When gaseous AuF2 (name: gold difluoride) is calculated with binary-encounter-Bethe (BEB) theory on Hartree-Fock orbitals with an ωB97M-V threshold (remark: not checked against measurements; its ionization threshold is unsure), the total electron-impact ionization cross section at 20 eV is 0.957 Å².